Calculated properties

Within SOGGA, the neutral Pt vacancy in Sc4PtAu3 (Pmmm) (32-atom simulation cell, with respect to the elemental phases) (remark: doubtful: it includes the strain energy of another functional's geometry) is found to have a defect formation enthalpy ΔH_f of 2.65 eV.
Y4N2STe2 (C2/m) was studied in HSEsol+SOC, where its CBM effective mass equals 0.60 mₑ.
Within PET-MAD-S 1.6 (machine-learned potential), a neutral Al-on-Ga antisite defect in ordered Zr3Ga0.5Al0.5 (P-6m2) (48-atom simulation cell, with respect to the elemental phases) is found to have a defect formation enthalpy ΔH_f of 0.12 eV.
Within r²SCAN+D3(BJ), O-site N (site 5 of 8) in MgCdZn6O8 (Pm) (1 out of 16) is found to have a ΔE_sub of 4.95 eV.
Within r²SCAN, Pd8Al (I4/mmm) is found to have an E_f of -0.32 eV per atom.
the Mg4Pd5Cu (110) surface (P4/mmm) (8.9 Å thick) was studied in PBEsol, where its surface energy σ equals 1.30 J m⁻².
Within EV93, VNbO4 (I-4m2) is found to have a near-Fermi-level density of states (DOS, window half-width ≈ 0.4 eV) of 0.502 states/eV per atom, a degree of spin polarisation around E_F of 91.05 % and a maximum local spin moment of 1.780 μB.
Within PBEsol+DMFT, the (110) surface of Mg3La4Co2 (P2/m) (9.9 Å film) is found to have a max. long-lived d moment (PM state) of 0.132 μB, a max. d-shell μ_inst of 1.448 μB and a quasiparticle mass enhancement 1/Z of 1.065.
Within rVV10, Li2IrI6 (P-31m) is found to have an E_f of -0.91 eV per atom.
YZr2Zn9 (R-3m) was studied in PBEsol, where its near-Fermi-level density of states (DOS, window half-width ≈ 0.4 eV) equals 0.668 states/eV per atom, its modulus of rigidity (Hill average) equals 53.72 GPa, its Young's modulus (Voigt–Reuss–Hill average) equals 137.7 GPa, its elastic stiffness c11 equals 169.2 GPa, its elastic stiffness c12 equals 72.02 GPa and its elastic stiffness c13 equals 70.81 GPa.
Hf5ZrC2P2 (Amm2) was studied in PET-OMAD-S (machine-learned potential), where its polycrystalline transverse sound velocity equals 3.039 km s⁻¹ and its Θ_D (elastic) equals 401.1 K.
La2PtAs2 (P63/mmc) was studied in HSE06, where its near-Fermi-level density of states (DOS, window half-width ≈ 0.2 eV) equals 0.105 states/eV per atom.